Ne [Fm-3m], at 4 GPa by GW (G0W0 from HSE06) -> calculated bandgap 20.79 eV [lab value: Ne (solid, Fm-3m) at ambient pressure: band gap 21.6 eV]
LuAlTa2O8 [P2] by HSE06+BSE -> reflectance R at λ = 589 nm 14.03 %, real part of the complex refractive index at 589 nm 2.198